{"compound": "CuInSnTe3Se", "space_group": "P1", "method": "r²SCAN+SOC", "remark": "doubtful: it includes the strain energy of another functional's geometry", "formation energy [eV/atom]": -0.33}
{"compound": "LuCoH6", "space_group": "R-3m", "method": "SevenNet-l3i5 (machine-learned potential)", "formation energy [eV/atom]": -0.27}
{"compound": "PbF2", "space_group": "P42/mnm", "method": "HSE06", "remark": "doubtful: it includes the strain energy of another functional's geometry", "formation energy [eV/atom]": -2.36, "measured": "PbF2 (phase not stated): formation enthalpy -664 kJ/mol (298 K)"}
{"compound": "NaAlS2", "space_group": "C2/c", "method": "MS2", "remark": "doubtful: it includes the strain energy of another functional's geometry", "formation energy [eV/atom]": -1.34}
{"compound": "Ba3GeO5", "space_group": "P-43m, no. 215", "method": "r²SCAN+rVV10", "formation energy [eV/atom]": -2.76}
{"compound": "Sr2MgSb2", "space_group": "Cmc21, no. 36", "method": "r²SCAN+rVV10", "remark": "doubtful: it includes the strain energy of another functional's geometry", "formation energy [eV/atom]": -1.11}
{"compound": "ScRhAu2", "space_group": "P4/mmm, no. 123", "method": "HSE06", "remark": "doubtful: it includes the strain energy of another functional's geometry", "formation energy [eV/atom]": -0.78}
{"compound": "MnFeCo2Ni6", "space_group": "Pm, no. 6", "method": "HSE06", "remark": "doubtful: the cell isn't fully relaxed", "formation energy [eV/atom]": -0.07}